Co₁₂Hf₂B₇ in P6̄, hexagonal by r2SCAN -> volume 9 Å³/atom
Hf4Ru7As6 in Im-3m by r2SCAN -> volume 16 Å³/atom